Formula & System & Functional & Remark & Minimum F-In distance between adsorbate F and surface In [Å] & Closest H···F hydrogen-bonding contact, surface O-H as donor [Å] \\
\hline
atomic F adsorbed on hydroxylated bixbyite In2O3(111), with 3.4 bridging OH per nm² & adsorbate surface density 0.56 × 10¹⁸ m⁻² & r²SCAN+rVV10 & the gap nearly closes, so it's sensitive to the cell and method & 2.04 & 1.74 \\